Simulation summary

LDA run on ZrCu2Pb (space group P63/mmc) finished: R(589 nm) = 60.53 %, refractive index at a wavelength of 589 nm = 4.681, extinction coefficient at 589 nm = 3.894, refractive index at a wavelength of 193 nm = 1.243, extinction coefficient at 193 nm = 2.495